First-principles data

## triclinic bismuth zirconium tungsten oxide (BiZr₇W₁₆O₆₄) [P1, no. 1]
r²SCAN results
atomic volume: 17.7 Å^3/atom